Simulation summary

At the GGA-PBEsol level, rhombohedral ordered In1.5Al0.5O3 in R-3 (R3-ordered, unlike-pair fraction 12%) shows an energy difference ΔE with respect to the R3 arrangement having 50% dissimilar-atom pairs of 22.35 meV atom⁻¹.